cubic CuLaMg2 (#216); DFT-HSE06; computed E_g: 0.00 eV
Au3Ag (Fmmm); DFT-r2SCAN; computed E_g: 0.00 eV